First-principles data

[r2SCAN] trigonal Al3 As3 Ga1 P1 (P3m1, trigonal), neutral As vacancy defect (next to 3 Al and 1 Ga), 32 atoms/cell (remark: doubtful): total spin magnetic moment of the cell = 0.912 μ_B
[PET-OMat-S (machine-learned potential)] tetragonal Ca1 Ni4 Si2 (I4/mcm, tetragonal), (101) facet, 12.7 Å thin film: surface energy per unit area = 1.51 J/m²
[r2SCAN] rhombohedral Ge2 Ru3 V2 (R3m, rhombohedral), (11-20) facet, 10.4 Å thin film: average nearest-neighbour interatomic distance = 2.459 angstrom, separation of the film's two opposite outermost atomic planes = 8.652 angstrom, min. internuclear distance = 2.391 angstrom
[r²SCAN+SOC] HfNb2V3N6 (P3m1), neutral Hf-on-V antisite (site 2 of 3), 48-atom cell (remark: doubtful: the average over energy may be far from the value at the Fermi level itself, and can even change the other way): density of electronic states g(E) within roughly 0.4 eV on either side of the Fermi level = 0.348 states/eV per atom
[r2SCAN] KInBr3 (R3): cell volume per atom = 36.6 Å3/atom
[MACE-MPA-0 (machine-learned potential)] rhombohedral C2 Hf1 N2 Ti3 (R3m, rhombohedral): cell volume per atom = 10.5 Å3/atom
[HSE12] tetragonal Mo1 O6 Ta1 V1 (P-42_1m, tetragonal), (100) facet, 9.5 Å thin film (remark: doubtful): computed minimum direct energy gap = 0.728 eV
[HSE06] In5Al3N8 (Pm), neutral In vacancy (site 2 of 4), 32-atom cell: avg. 1NN radial relaxation around the defect (+ outward, − inward) = 0.112 angstrom, maximum atomic displacement in the host lattice = 0.205 angstrom
[HSE06] monoclinic Al3 Ga4 In1 N8 (Pm, monoclinic): lattice constant a = 5.548 angstrom, b lattice parameter = 3.191 angstrom, c-axis lattice parameter = 10.35 angstrom
[BEEF-vdW] triclinic Nb4 W3 (P1, triclinic), neutral antisite W on the Nb sublattice (site 2 of 4), 35 atoms/cell: density of electronic states g(E) within roughly 0.4 eV on either side of the Fermi level = 0.790 states/eV per atom
[r2SCAN] Ir2RhGa4 (I4/mmm), Co substituting for Rh, 1 in 4: substitution energy = 1.22 eV
[HSE06] Bi1 Hf1 Sb1 Zr1, (11-20)-oriented film, approximately 10 Å thick, with Sn on the outermost Bi sites: electron work function = 3.95 eV
[AM05] monoclinic As3 Cd2 Sb1 Sn2 (C2, monoclinic), neutral antisite Sn on the Sb sublattice, 32 atoms/cell (remark: doubtful): total spin magnetic moment of the cell = 0.002 μ_B, max. atomic spin moment m_s = 0.000 μ_B
[r2SCAN] TaNbFe2B2 (Amm2), Co substituting for Fe (next to 1 B, 4 Fe, 1 Nb and 4 Ta), 1 in 10: density of electronic states g(E) within roughly 0.4 eV on either side of the Fermi level = 0.335 states/eV per atom, spin polarisation near the Fermi level = -15.94 %, total spin magnetic moment of the cell = 21.26 μ_B, max. atomic spin moment m_s = 2.671 μ_B
[GW (G₀W₀@PBEsol)] monoclinic Be2 Mg1 S3 (Cc, monoclinic), (010) facet, 16.4 Å thin film: computed energy gap = 4.73 eV
[PBEsol] Pt5Zn4Ga (P4/mmm): formation enthalpy = -0.57 eV atom⁻¹
[HSE12s] MgNiSn2 (Cmmm), (100) surface, 4.6 Å film (remark: doubtful: it includes the strain energy of another functional's geometry): surface energy per unit area = 0.84 J/m²
[MS0] rhombohedral Ga1 Hg1 Sb1 Te1 (R3m, rhombohedral), (11-20) facet, 6.6 Å thin film (remark: doubtful: it includes the strain energy of another functional's geometry): surface energy per unit area = 0.34 J/m²
[PBEsol] tetragonal Ba2 Ge1 O4 (I4/mmm, tetragonal): cell volume per atom = 14.6 Å3/atom
[PET-OMat-S (machine-learned potential)] monoclinic Fe12 Ga1 Sn1 (P2/m, monoclinic): speed of sound (shear waves, polycrystal) = 2.827 km s⁻¹, Debye temperature (elastic) = 406.9 K
[r2SCAN] W2MoAl (P42/mmc), Zn substituting for Al, 1 in 8: density of electronic states g(E) within roughly 0.4 eV on either side of the Fermi level = 0.369 states/eV per atom
[HISS] F4 O2 Rb2 Te1, (110)-oriented film, thickness ≈ 10 Å, indexed as {10-10} in the underlying hexagonal cell, Cs substituted for the outermost Rb: E_vac − E_CBM = 1.36 eV
[PBEsol] Ba2ScBiO6 (R-3), Cl substituting for O, 1 in 18: substitution energy = 1.75 eV
[HSE06] tetragonal Cs1 Na2 S4 Ta1 (I-42m, tetragonal), (100) facet, 7.2 Å thin film: computed minimum direct energy gap = 3.670 eV